An O atom (bonded to 3 In and 1 Ga; 3.51 Å from the defect) at an O vacancy holding one H (charge +1; as H on metal; the missing O was bonded to 2 In and 1 Ga; nearest metals In at 2.0 Å, In at 2.1 Å, Ga at 2.8 Å, In at 3.1 Å and Ga at 3.2 Å) in amorphous indium-gallium oxide (2:1 In:Ga) was studied in HSE06 on r²SCAN geometries (remark: such values missed their lab check; a learned potential made the glass; includes a lasting rearrangement of the glass), where its nuclear quadrupole coupling constant C_Q of ¹⁷O equals -3.16 MHz.
Within rev-vdW-DF2, an ordered monolayer of the carboxylic acid C5H10O2 (R-COOH → RCOO* + H*, R = butyl, H* on a surface anion) on bare (-111) surface of the monoclinic polymorph of HfO2 (molecular coverage 4.58 nm⁻², 2 per periodic cell) (remark: not checked against measurements) is found to have a SAM formation energy per molecule vs the unfunctionalized surface and gas-phase precursor (negative if exothermic) of -2.29 eV and an areal reaction energy ΔE/A (uncoated surface and gas as reference, ΔE < 0 favorable) of -10.5 eV/nm².
rutile TiO2 codoped with 1 Be_Ti and 2 Ta_Ti per 16 f.u. (minimum-energy arrangement among those tried, cell and ions relaxed to zero stress, Cm, a ≤ b along the undistorted rutile axes, single-domain state, fixed cell, 0 K) was studied in DFT-PBEsol (remark: the same calculation in r2SCAN+rVV10 missed its lab check; the rutile cell is partly reconstructed; the rutile cell can't hold a distortion that may lower it; the cell is polar, so this may be a frozen ferroelectric's response; undoped rutile TiO2 comes out much too soft), where its c-axis large-signal dielectric constant κ for a ±1 MV/cm field swing equals 210, its induced polarization ΔPc (E ∥ c, 1 MV/cm) equals 18.53 μC cm⁻² and its energy storage density at 1 MV/cm along c equals 8.15 J/cm³.
Within RPBE ΔSCF on r²SCAN+rVV10 geometries, a Cl atom (bonded to Mo) of intact adsorbed MoO2Cl2 on bare CoSi2(111), ending in a Si-Co-Si trilayer (coverage 0.91 per nm²) (remark: not checked against measurements; partly dissociated, with a bond stretched by over 18%) is found to have a Cl 2p3/2 binding energy shift relative to Cl bonded to Mo in gas-phase MoO2Cl2 (work function of the adsorbate-free surface added) of -4.05 eV.
Within r²SCAN+rVV10, a free-standing (010) slab of monoclinic (P21/c) ZrO2 with 6 cation layers (H2O coverage of 1 per 27 Å² on each side) (remark: not checked against measurements) is found to have a surface stress along the 5.13 Å cell edge (tensile positive) of 0.27 N/m, a surface stress ⊥ 5.13 Å cell edge (+ tensile, − compressive) of 1.44 N/m and an unsigned shear surface stress along the cell's 5.13 Å side of 1.26 N/m.
Within ωB97M-V//ωB97X-D3(BJ), the homogeneous gas-phase protolytic reaction between WCl6 and HCOOH producing W(HCOO)Cl5 and HCl is found to have a transmission coefficient κ (Eckart tunneling, highest TS, 100 °C) of 1, a transmission coefficient κ (Eckart tunneling, highest TS, 200 °C) of 1, a transmission coefficient κ (Eckart tunneling, highest TS, 300 °C) of 1 and a transmission coefficient κ (Eckart tunneling, highest TS, 400 °C) of 1.
a two-atom system of uncharged Be and Rb in free space (lowest-lying state found, measured from the free-atom dissociation limit) was studied in scalar-relativistic r²SCAN (remark: not checked against measurements), where its two-body interaction energy at 1.4 Å separation equals 10.36 eV, its two-body interaction energy at 1.5 Å separation equals 7.639 eV, its two-body interaction energy at 1.6 Å separation equals 5.826 eV, its two-body interaction energy at 1.8 Å separation equals 3.758 eV, its two-body interaction energy at 2 Å separation equals 2.394 eV and its two-body interaction energy at 2.2 Å separation equals 1.425 eV.
Within harmonic transition-state theory on r²SCAN+rVV10//rev-vdW-DF2, the reaction Al(CH3CH(CH2)CH3)3Br* → Al(CH3CH(CH2)CH3)2Br* + CH3CH(CH2)CH3* on Al-terminated Al3Ti(110) (remark: the same calculation in rev-vdW-DF2 missed its lab check on barriers; only an estimate, as no saddle converged) is found to have a decadic logarithm of the forward rate coefficient in s⁻¹ at 200 °C of 6.7, a decadic logarithm of the forward rate coefficient in s⁻¹ at 300 °C of 7.6, a decadic logarithm of the forward rate coefficient in s⁻¹ at 400 °C of 8.3 and a log10 kb (s⁻¹ per site, unit coverages) at 300 °C of 4.2.
The reaction Ga(CH3)3(g) → Ga(CH3)2* + CH3* (dissociative adsorption) at neighbouring atoms of two dimers in one row (bare Ge and bare Ge) on otherwise H-saturated Si(001)(2×1) (2.36 nm² surface cell) was studied in HSE06-D3(BJ)//r²SCAN+rVV10 (remark: not checked against measurements), where its reaction energy with the separated reactants as the zero of energy, to the product equals -2.66 eV.
the RuO4/CH3OH process for Ru, RuO4(g) + 4 CH3OH(g) → Ru(s) + 4 HCHO(g) + 4 H2O(g) was studied in r²SCAN+rVV10//rev-vdW-DF2 (remark: this method missed its lab check, putting depositions too far uphill), where its electronic energy change of the reaction, ΔE equals -1.86 eV, its ΔrG at 200 °C, pi = 1 bar for every gas equals -4.33 eV, its ΔrG at 300 °C, pi = 1 bar for every gas equals -4.77 eV and its ΔrG at 400 °C, pi = 1 bar for every gas equals -5.21 eV.
Within r²SCAN+rVV10, the etch step (*O)Si(OH)3 + H2O(g) → *OH + Si(OH)4(g) (H2O breaking the last Si-O back bond, with a neighbouring group of the surface as the proton's relay; once the site has reacted with 1 H2O) on α-quartz SiO2(0001) with 9.7 geminal silanols per nm² (1.44 nm² cell) (remark: this method missed its lab check on barriers; a higher saddle may lie on the way) is found to have an activation barrier relative to the adsorbed reactants of 1.70 eV, a ΔE‡ measured from the separated reactants of 1.02 eV and a reverse activation energy relative to the adsorbed products of 1.26 eV.
wurtzite GaN alloyed with Zn and Ti at 8.33% and 8.33% of the cation sites, respectively (zero pressure, one Ga40Zn4Ti4N48 SQS) was studied in DFT-PBEsol (remark: not checked against measurements), where its electromechanical coupling coefficient k_t² equals 1.9 %.
P on O's site in InGaZnO4 (P2/m) (Ga and Zn ordered in rows, charge 0, spin 1/2, on the O site with 2 Ga and 2 Zn at a mean 2.03 Å, about Cs symmetry, nucleus: Ga with 3 O at 1.84 to 1.90 Å and 1 P at 2.21 Å, 2.21 Å from the atom with the most spin, mean of 2 alike) was studied in PBEsol on HSE06 geometries (remark: this charge is never the stable one), where its CQ(⁶⁹Ga) equals 19.5 MHz and its spin density integrated over the atom's Voronoi cell equals 0.002 electrons.
Within DFT-r2SCAN, F on O's site in a stack of amorphous SiO2 between Mo(110) electrodes with 1.8 more O per nm² (within the amorphous SiO2 layer, d = 4.6 Å from the electrode's outermost plane, interface 1, 2 Si neighbours, 8.9×10¹³ cm^-2) (remark: one site in one model; includes another atom's leaving its site; includes a wider rearrangement of the stack; not checked against measurements) is found to have a formation energy with EF at the electrode Fermi level, relative to F2 and O2 molecules of 0.69 eV.
Within HSE06-D3(BJ)//r²SCAN+rVV10, the reaction O-H* + MoCl5 → O-MoCl4* + HCl at a full inhibitor layer of benzenethiol (bound by PhSH + OH* → C6H5S* + H2O; 2.7 per nm²), less one molecule per cell, on amorphous Al2O3 with 7.2 OH per nm² (1.11 nm² cell) (remark: not checked against measurements; its electronic state is in doubt; one patch of a glass that a learned potential made; the slab has a lower form) is found to have a transition-state energy referenced to the reactants at infinite separation of -0.29 eV, an activation energy from the adsorbed state of 1.56 eV and a shift of the transition-state energy by the inhibitor, inhibited less uninhibited surface, each at its best site of 1.15 eV.
A Si dangling bond (backed by three Si, a model of the Pb1 centre) near the interface of Si4O5N2/Si(001) (1.0 Å into the Si from interface 2, total charge 0, reaction: Si• + H2O → Si-OH + H) was studied in DFT-r2SCAN (remark: one path at one site in one model; the bonds that change differ from those named; the released atom ends up bonded, not free; not checked against measurements), where its energy at the top of the minimum-energy path relative to the unreacted neutral dangling bond and isolated H2O equals 1.07 eV and its energy change from the isolated neutral dangling bond and gaseous H2O to the final state equals 0.54 eV.
the reaction Ir(EtCp)(cod)* + O* → Ir(EtCp)* + cyclo[CH(O)CH2CH2CHCHCH2CH2CH]* on Ir(111) (cod: 1,5-cyclooctadiene) was studied in harmonic transition-state theory on rev-vdW-DF2 (remark: this method missed its lab check on barriers; the path may rise further; only an estimate, as no saddle converged), where its common logarithm of the rate constant of the forward reaction in s⁻¹ per site, at 200 °C and unit coverages equals 9.2, its common logarithm of the rate constant of the forward reaction in s⁻¹ per site, at 300 °C and unit coverages equals 9.6, its common logarithm of the rate constant of the forward reaction in s⁻¹ per site, at 400 °C and unit coverages equals 9.9 and its log10 kb (s⁻¹ per site, unit coverages) at 300 °C equals -7.3.
Within rev-vdW-DF2//r²SCAN+rVV10, the etch step (*C)2SiF2 + HF(g) → (*C)SiF3 + *CH (HF breaking the Si-C back bond; once the site has reacted with 1 HF) on H-covered 4H-SiC(0001) with one adatom bound to each topmost Si (0.98 nm² surface cell) (remark: not checked against measurements; on the hexagonally stacked one of this polytype's two terraces) is found to have an E_ads of the reactant (negative if bound) of -0.19 eV.
Within RPBE//rev-vdW-DF2, OH adsorbed on Al/Ir-terminated IrAl(110) (surface cell area 1.02 nm²) (remark: not checked against measurements; the surface itself rearranges) is found to have a ΔEf per adsorbate at 11.7 nm^-2 vs. H2O(g) and H2(g), mean of -0.19 eV, a ΔEf per adsorbate at 13.7 nm^-2 vs. H2O(g) and H2(g), mean of -0.14 eV and a ΔEf per adsorbate at 15.6 nm^-2 vs. H2O(g) and H2(g), mean of -0.06 eV.
a near-interface Si dangling-bond defect backed by one Si and two O in SiO2 on Si(110) (1.4 Å into the amorphous SiO2 from interface 1, total charge 0, reaction: Si• + HF → Si-F + H) was studied in RPBE (remark: one path at one site in one model; the released atom ends up bonded, not free; not checked against measurements), where its initial-state energy relative to the isolated neutral dangling bond and gas-phase HF equals 0.38 eV, its energy change from the isolated neutral dangling bond and gaseous HF to the final state equals -0.70 eV and its energy of the separated products relative to the separated reactants equals -0.21 eV.
Within r²SCAN+rVV10, Mo(NtBu)2(NMe2)2 adsorbed on TiN(111), with a full layer of NH in the places of the next N (coverage 0.68 per nm², intact) (remark: an idealized termination) is found to have an energy cost of deforming the surface to its adsorbed geometry of 0.04 eV, a deformation energy of the adsorbate of 0.08 eV, an interaction energy (E_int) of the distorted fragments, adsorbate and surface of -1.07 eV and a non-local dispersion part of the adsorption energy of -0.82 eV.
Within DFT-PBEsol, α-Zr (P63/mmc) (r2SCAN-optimized geometry) is found to have a G/A (ballistic) across (0001) of 0.644 ×10¹⁵ S/m², a G/A (ballistic) across (10-10) of 0.505 ×10¹⁵ S/m², a G/A (ballistic) across (11-20) of 0.517 ×10¹⁵ S/m² and a G/A (ballistic) across (10-11) of 0.543 ×10¹⁵ S/m².
Within LAK on r²SCAN geometries, an H atom (neighbours Zn at 1.69 Å (which has 4 O), In at 2.07 Å (5 O); nearest O at 2.32 and 2.45 Å) at interstitial H (charge 0; as H on metal; nearest metals Zn at 1.7 Å, In at 2.1 Å, Zn at 2.6 Å, In at 2.8 Å and In at 3.0 Å) in amorphous In-Ga-Zn-O (In:Ga:Zn = 2:1:1) (remark: a learned potential made the glass; the structure isn't a minimum in HSE06; this form is never the stable one in HSE06) is found to have a s-orbital spin population in the atom's PAW sphere of 0.141 electrons.
a shorted capacitor of wurtzite GaN (0001) between Zr-ended ZrB2(0001) electrodes (8 cation planes thick, AlB2-type ZrB2 strained to fit the film, abrupt single-domain model) was studied in LDA on r²SCAN+rVV10 geometries (remark: the same calculation in r2SCAN+rVV10 missed its lab check; carriers spilled into the film in r2SCAN+rVV10, so barriers and fields reflect a pinned band edge, not the interface; includes any change in the interface's bonding), where its ΔφBn on switching P from pointing toward the electrode to pointing away from it equals -1.39 eV.